Simulation summary

monoclinic hafnium oxide (space group P2$_{1}$/c), $\mathrm{O_{i}}$ center, M$_{tot}$ = 1 μ_B at q = +1, M$_{tot}$ = 0 μ_B at q = 0
functional: HISS
remark: such values missed their lab check
E$_{em}$ for electron capture at q = +1 (vertical, if radiative): 3.30 eV

alpha-quartz silica, $\mathrm{Os_{Si}}$ center, M$_{tot}$ = 2 μ_B at q = +2, M$_{tot}$ = 1 μ_B at q = +1
functional: DFT-r2SCAN
remark: the spin is unsure; such energies were too low in their lab check
E$_{em}$ for electron capture at q = +2 (vertical, if radiative): 4.98 eV
vertical excitation energy from the VBM to the defect level, initial charge state +2: 1.63 eV

beta-silicon nitride, $\mathrm{As_{Si}}$ center, spin-polarized, total moment 1 μB at charge state 0 and 0 μB at charge state -1, not the lowest-energy structure but a metastable one at charge state -1
functional: DFT-r2SCAN
remark: one charge is never the lowest (negative U); such energies were too low in their lab check
E$_{em}$ for electron capture at q = 0 (vertical, if radiative): 0.97 eV
vertical defect-to-conduction-band transition energy, initial charge -1: 3.46 eV
classical (Franck-Condon) emission energy for radiative hole capture at charge -1: 1.52 eV
vertical excitation energy from the VBM to the defect level, initial charge state 0: 4.02 eV

diamond cubic Si (space group Fd-3m), interstitial N, net spin 0 μB at charge +1 and 1 μB at charge 0
functional: DFT-r2SCAN
remark: such energies were too low in their lab check
E$_{em}$ for electron capture at q = +1 (vertical, if radiative): 0.45 eV
vertical defect-to-conduction-band transition energy, initial charge 0: 0.68 eV
classical (Franck-Condon) emission energy for radiative hole capture at charge 0: 0.09 eV
vertical excitation energy from the VBM to the defect level, initial charge state +1: 0.32 eV

wurtzite gallium nitride, $\mathrm{Co_{Ga}}$ center, M$_{tot}$ = 5 μ_B at q = +1, M$_{tot}$ = 4 μ_B at q = 0
functional: DD-r²SCAN
remark: such values missed their lab check
E$_{em}$ for electron capture at q = +1 (vertical, if radiative): 2.90 eV
vertical excitation energy from the VBM to the defect level, initial charge state +1: 0.79 eV